| formula | symmetry | system | functional | result |
|---|---|---|---|---|
| tetragonal scheelite BVO (101) | - | 9.3 Å film | HISS | valence band maximum below the vacuum level 7.43 eV |
| CdPb3S2Te2 | Pm | indium atom occupying a lead lattice site (In_Pb) (site 3 of 3), 16.7% In | vdW-DF2 | theoretical electronic gap between occupied and empty levels 0.000 eV |
| Al2InC | P63/mmc | - | PET-OMAD-S (machine-learned potential) | cell volume per atom 14.7 Å³/atom |
| MnIrSi2 | C2/m | - | DFT (LDA) | electronic DOS in a window of about ±0.4 eV centered on the Fermi energy 0.323 states/eV per atom |